According to HISS, a C vacancy near the interface of SiO2 on 4H-SiC(1-100) (in 4H-SiC, 5.6 Å from interface 1, site coordinated by 4 Si) (remark: one site in one model; a metastable level in HSE06; the same calculation in HSE06 missed its lab check) has a transition level above valence band of 4H-SiC (0/-1) of 3.04 eV.